According to PBEsol, a (110) slab of chalcopyrite AgAlSe2 (10.7 Å slab) has an ionisation energy of 5.81 eV. At the PBEsol level, a (11-20) slab of TlBiSe2 (space group No. 166) (4.3 Å slab) shows an ionisation energy of 4.97 eV. According to optB88-vdW, a nanosheet of Hf2SSe2Te has an ionisation energy of 5.24 eV. At the PBE0@PBE level, a (110) slab of theta-Al2O3 (11.4 Å slab) shows an ionisation energy of 8.21 eV. According to PBEsol+D3(BJ), a (001) slab of rutile GeO2 (7.2 Å slab) has an ionisation energy of 6.96 eV. At the PBE+D4 level, a (11-20) slab of GaAlN2 (space group No. 160) (6.3 Å slab) shows an ionisation energy of 5.75 eV. At the LDA level, a nanosheet of Ga2TeSe (remark: doubtful) shows an ionisation energy of 5.61 eV. According to PBE, a (001) slab of RbLiF2 (space group No. 15) (7.7 Å slab) has an ionisation energy of 5.73 eV. According to LDA, a (001) slab of ZnBi (space group No. 61) (8.3 Å slab) has an ionisation energy of 4.34 eV. According to PBEsol, a (010) slab of In2AlP3 (space group No. 44) (12.2 Å slab) has an ionisation energy of 5.30 eV. According to PBE+D3, a (100) slab of In2GaAs3 (space group No. 44) (6.3 Å slab) has an ionisation energy of 4.88 eV. At the LDA level, a (100) slab of Si3Ge2Sn (space group No. 44) (slab thickness 6.0 Å, H-passivated) shows an ionisation energy of 4.59 eV. According to PBE, a (11-20) slab of In3Ga2P4As (space group No. 160) (4.1 Å slab) has an ionisation energy of 5.42 eV. According to HSE06@PBE, a nanosheet of Ge2NI (space group No. 31) (2-layer) has an ionisation energy of 5.38 eV. At the LDA level, a nanosheet of Ga8Se7S (space group No. 8) (number of layers: 1) shows an ionisation energy of 6.09 eV. According to PBE+U, a (110) slab of HfTiO4 (space group No. 12) (3.6 Å slab) has an ionisation energy of 7.43 eV. At the rev-vdW-DF2 level, a sheet of GeSb2Se4 (space group R3m) (1 layer) (remark: doubtful) shows an ionisation energy of 5.83 eV. At the AM05 level, a (11-20) slab of CuPt-type InAlP2 (8.0 Å slab) shows an ionisation energy of 5.32 eV. According to LDA, a nanosheet of Janus SnSSe (space group No. 156) (number of layers: 1) (remark: doubtful) has an ionisation energy of 6.49 eV. According to PBE, a (10-10) slab of InN (9.3 Å slab) has an ionisation energy of 5.13 eV. At the rev-vdW-DF2 level, a nanosheet of GeI2 (space group No. 166) (number of layers: 1) shows an ionisation energy of 6.04 eV. At the revPBE level, a (11-20) slab of CaFCl (space group No. 194) (5.9 Å slab) shows an ionisation energy of 6.59 eV. At the HSE06@PBE level, a (11-20) slab of CdZnS2 (space group No. 160) (8.0 Å slab) shows an ionisation energy of 6.80 eV. According to PBE0@PBE, a (10-10)-oriented film of ZnSe (thickness of about 10 Å, with substitution of the outermost Se by Te) has an ionisation energy of 5.86 eV.